Simulation summary

Crystal & Space group & Case & Method & Substitution energy [eV] \\
\hline
Ca$_{2}$Pt$_{4}$GaSi$_{3}$ & C222, orthorhombic & arsenic at the silicon position (5-fold site), 1 in every 9 substituted & r2SCAN meta-GGA & 0.42 \\